Simulation summary

Within RPBE, GeTe [R3m, no. 160] (polar rhombohedral, shear system (01-1-1)[10-11], other five stress components relaxed) (remark: the same calculation in r2SCAN missed its lab check; the functionals may not fail in the same way; the crystal gives way abruptly) is found to have an ideal shear strength (first peak of the true stress) of 0.72 GPa. perovskite (SrTiO3)_8 containing 6 Sr-site Ca and 6 Ti-site Zr (single stress-free SQS cell, P1, axes a_pc ≤ b_pc ≤ c_pc) was studied in PBEsol on r2SCAN+rVV10 geometries (remark: not checked against measurements), where its mean Born effective charge of Sr along a equals 2.40 e, its mean Born effective charge of Sr along b equals 2.47 e, its mean Born effective charge of Sr along c equals 2.51 e, its mean Born effective charge of Ca along a equals 2.41 e, its mean Born effective charge of Ca along b equals 2.44 e and its mean Born effective charge of Ca along c equals 2.48 e.